Computed values

PBE run on t-zirconia, -2.4% equibiaxial strain in (110) finished: theoretical smallest direct gap = 3.962 eV; vs observed: ZrO2 (tetragonal, P42/nmc): smallest direct gap 5.87 eV (film, nanostructure, 5 nm layers in Al2O3 nanolaminate, Al2O3 absorption subtracted, optical transmission and reflection)